TaNbO5 (No. 12), ε = +2% along [010], all other strain components zero by GGA-PBE -> E_strain 10.63 meV atom⁻¹, uniaxial tensile stress (negative in compression) 12.12 GPa
CaCuOSe (No. 63) by MACE-MPA-0 (machine-learned potential) (remark: doubtful: it relaxed to a cell whose proportions differ from the given one's by over 8%) -> lowest zone-centre optic mode frequency (negative when imaginary) -56.43 cm^-1